{"formula": "HgCsBrCl2", "sg": "P21/m", "xc": "PET-MAD-S 1.6 (machine-learned potential)", "elastic Debye temperature [K]": 97.03}